Y2NiMnO6 [P21/c] by r2SCAN+U → elastic stiffness C11 297 GPa, elastic stiffness C12 151 GPa, elastic stiffness C13 124 GPa, elastic stiffness C22 303 GPa, elastic stiffness C23 138 GPa, elastic stiffness C33 316 GPa
orthorhombic lanthanum gold silicide La2Au5Si3 [Ibam] by r2SCAN → 450 nm reflectance 43 %, 550 nm reflectance 50 %, 633 nm reflectance 50 %, 650 nm reflectance 50 %
Sr3EuN2I2 [P3m1] by r2SCAN+rVV10 → per-atom electron population of the occupied Eu(5d) states 1.2, centroid of the occupied Eu 5d PDOS (E_VBM = 0) -2.97 eV, per-atom electron population of the occupied Eu(4f) states 6.9, centroid of the occupied Eu 4f PDOS (E_VBM = 0) -0.15 eV, per-atom electron population of the occupied N(2p) states 4.6, centroid of the occupied N 2p PDOS (E_VBM = 0) -2.20 eV
NiRhIrO6 [P-31c] by r2SCAN+U → volume magnetization μ0M 0.25 T, Fermi-level spin polarization -98 %
orthorhombic intermetallic LaAu2Al [Pnma] by r2SCAN → per-atom electron population of the occupied Al(3p) states 2.4, occupied Al 3p band centre relative to EF -3.03 eV
WTeO6 [P21/c] by r2SCAN → W-site Vzz -2.01 ×10²¹ V/m², W quadrupolar asymmetry parameter ηQ 0.30, Te-site Vzz -1.01 ×10²¹ V/m², Te quadrupolar asymmetry parameter ηQ 0.70
orthorhombic strontium indium gallium selenide Sr2InGaSe5 [Cmc21] by r2SCAN+rVV10 → rigidity modulus 21.5 GPa, Young modulus 55.6 GPa, Poisson ratio 0.29, ρ_calc 5.32 g/cm³, bulk modulus −V(∂P/∂V) 43.2 GPa, elastic anisotropy index Aᵁ 1.7
triclinic C26H28CoN6O8 [P-1] by r2SCAN+rVV10 → volume magnetization μ0M 0.055 T